DFT results

With hybrid DFT (HSE06), we obtain for U2N3 (0001) (P-3m1) (5.7 Å thick film) a largest local magnetic moment (spin contribution) of 1.394 μB. Calculations on Ba6Ni5O15 (R32) with SOGGA yield a largest local magnetic moment (spin contribution) of 1.486 μB. Calculations on MnHfF6 (10-10) (R-3) (6.7 Å thick film) with PBEsol+U yield a largest local magnetic moment (spin contribution) of 4.737 μB. Calculations on Cu2CoBr4 (101) (I-42m) (4.9 Å thick film) with r²SCAN+rVV10 yield a largest local magnetic moment (spin contribution) of 2.475 μB. With hybrid DFT (HSE06), we obtain for VNbO4 (Pbcn) a largest local magnetic moment (spin contribution) of 1.597 μB. With DFT (r2SCAN), we obtain for a neutral In-site vacancy (site 2 of 2) in ScInAlN3 (P2/m) (48-atom supercell) a largest local magnetic moment (spin contribution) of 0.101 μB. Calculations on SrVZnF6 (11-20) (P312) (5.4 Å thick film) with HISS yield a largest local magnetic moment (spin contribution) of 2.364 μB. With DFT (r2SCAN), we obtain for Se-site P in Cs2CaSe2 (C2/c) (substituted fraction x = 1/12) (remark: doubtful: two programs disagree under PBEsol) a largest local magnetic moment (spin contribution) of 0.597 μB. Calculations on MoOCl3 (C2) with BEEF-vdW yield a largest local magnetic moment (spin contribution) of 0.785 μB. Calculations on Na6Ca3Ge3SeBr17 (P1) with DFT (r2SCAN) yield a largest local magnetic moment (spin contribution) of 0.232 μB. With BEEF-vdW, we obtain for stannite Cu2CoGeS4 (remark: not the ground state) a largest local magnetic moment (spin contribution) of 2.153 μB. With HISS, we obtain for MnPbTeO6 (11-20) (P312) (10.2 Å thick film) (remark: not the ground state) a largest local magnetic moment (spin contribution) of 2.763 μB. With r²SCAN+rVV10, we obtain for MgMnF4 (001) (C2/c) (5.5 Å thick film) a largest local magnetic moment (spin contribution) of 4.403 μB. With DFT (LDA), we obtain for K2Mn3S4 (P2/c) (remark: not the ground state) a largest local magnetic moment (spin contribution) of 4.526 μB. Calculations on V2Sn3S10 (C2/m) with HSE06+D3(BJ) yield a largest local magnetic moment (spin contribution) of 1.202 μB. Calculations on Mn2CoAl (F-43m) with DFT-PBEsol (remark: doubtful) yield a largest local magnetic moment (spin contribution) of 2.405 μB. With HSEsol, we obtain for a free-standing 2D crystal of CrSeI (Pmmn) (thickness 1 layer) a largest local magnetic moment (spin contribution) of 3.136 μB. Calculations on BaMnP2Se8 (P-3) with hybrid DFT (HSE06) yield a largest local magnetic moment (spin contribution) of 3.840 μB. With rVV10, we obtain for In15NiSe16 (P3m1) (remark: doubtful: the moment doesn't fit the electron count, so bands are partly filled on this k-mesh) a largest local magnetic moment (spin contribution) of 0.741 μB. Calculations on In-site Pb in AgCd2InS4 (I-42m) (substituted fraction x = 1/5) with HSE03 yield a largest local magnetic moment (spin contribution) of 0.144 μB. Calculations on a free-standing 2D crystal of MnPt2Se6 (C2/m) (thickness 1 layer) with DFT (r2SCAN) yield a largest local magnetic moment (spin contribution) of 3.344 μB. With hybrid DFT (HSE06), we obtain for Cs2ScCoBr6 (P-3m1) a largest local magnetic moment (spin contribution) of 1.948 μB. With r²SCAN+D3(BJ)-ATM, we obtain for Cs16SeCl11Br4 (C2/m) a largest local magnetic moment (spin contribution) of 0.873 μB. With r²SCAN+rVV10, we obtain for Y2CoS2Te2O14 (P-1) a largest local magnetic moment (spin contribution) of 2.640 μB.